Calculated properties

When Al(CH₃)₂ adsorbed on Al-terminated Al₃Ti(110) precovered with 10.0 Cl per nm² (supercell area of 1.4 nm²) is calculated with rev-vdW-DF2 (remark: the surface itself rearranges; the layer rearranges into a lower form than its reference; an adsorbed state may be short-lived; may include a further rebuilding of the surface), the adsorbate Al–C bond length is 1.95 Å and the adsorbate C–H bond length is 1.10 Å.